DFT results

* CaMg$_{2}$Bi$_{2}$ (#164), -0.5% uniaxial strain parallel to [1$\bar{1}$00]: r2SCAN (remark: without LO-TO splitting) top zone-centre optical mode 240 1/cm